compound  case  functional  remark  ΔE_b for hole capture, q = -1 (classical, from potential energy curves along the configuration coordinate) [eV]
monoclinic HfO₂  Be(Hf), net magnetization 0 μB (q = 0), 1 μB (q = -1), metastable geometry for q = -1  HSE06  it has rearranged away from the named sites; the same atoms are lower as another defect; one charge is never the lowest (negative U); the carrier changes its orbital on the way; one vibration describes it poorly; the host also self-traps holes; such barriers missed their lab check, and real ones can be far lower  0.56